Simulation summary

a Ga dangling bond (backed by three N) near the interface of SiO2 on the polar faces of Al0.25Ga0.75N, 0.6 Å into the Al0.25Ga0.75N from interface 1, the metal face, (0001), of Al0.25Ga0.75N against SiO2, total charge 0, reaction: Ga• + H2O → Ga-OH + H by r²SCAN+rVV10 (remark: one path at one site in one model; the released atom ends up bonded, not free; not checked against measurements) → initial-state energy, E$_{IS}$, with the lone neutral dangling bond and H$_2$O in the gas phase as the energy zero -2.45 eV
a Ge dangling bond (backed by three Si) near the interface of SiO2 on relaxed Si0.75Ge0.25(001), 0.5 Å into the Si0.75Ge0.25 from interface 2, total charge 0, reaction: Ge• + H2O → Ge-OH + H by RPBE (remark: one path at one site in one model; the released atom ends up bonded, not free; an end point may not be fully relaxed; not checked against measurements) → initial-state energy, E$_{IS}$, with the lone neutral dangling bond and H$_2$O in the gas phase as the energy zero 0.13 eV, saddle-point energy relative to the neutral dangling bond and H$_2$O at infinite separation 2.01 eV